DFT results

Compound, Space group, Theory, Result
rhombohedral KPt2Se3, "R-3m, No. 166", r²SCAN+rVV10, density 7.41 g/cm³; energy above competing phases -35 meV/atom; cohesive energy 4.26 eV/atom
Li2SiF6, P321, hybrid DFT (HSE06), calculated band gap 11.03 eV
cubic BaSnO3, Pm-3m, "a calculation of effective masses (r²SCAN on HSE06's structure, without spin-orbit coupling)", "hole mass in the lightest direction 1.93 mₑ; hole mass in the heaviest direction 1.93 mₑ; holes' distance to the next band at their edge 0.00 eV; least vertical distance from the electrons' band to the next, near its edge, in r2SCAN 3.84 eV; holes' least distance to the next band, among the states near their edge 0.00 eV"
monoclinic SnO(SO4), "C2/c, No. 15", r²SCAN+rVV10, net moment 0.00 μB per atom